Simulation summary

compound  space group  functional  result
GdYO2Cl2  P4mm  r2SCAN meta-GGA  energy above hull 10 meV/atom; cohesive energy 6.14 eV/atom; density 5.62 g/cm³
W8Mo2Fe  C2/m  r2SCAN meta-GGA  mean Bader basin volume (W) 16.2 Å³; mean Bader basin volume (Mo) 14.8 Å³; mean Bader basin volume (Fe) 12.0 Å³